Calculated properties

formula	case	theory	remark	result
initially bare Pt(111), after adsorbing 1.2 H per nm²	0.80 nm² cell	RPBE//r²SCAN+rVV10	r2SCAN+rVV10 missed its lab check on level shifts; r2SCAN+rVV10's magnetism here may be an artefact	work function 5.45 eV; change in work function from the unmodified surface -0.05 eV
gaseous Rh(thd)	name: (2,2,6,6-tetramethyl-3,5-heptanedionato)rhodium	r²SCAN-D4//ωB97X-D3(BJ)	not checked against measurements; a ground state's spin is unsure	vertical ionization energy 6.59 eV; adiabatic ionization energy 6.50 eV; vertical electron affinity 0.79 eV; adiabatic electron affinity 0.84 eV; anion vertical detachment energy 1.04 eV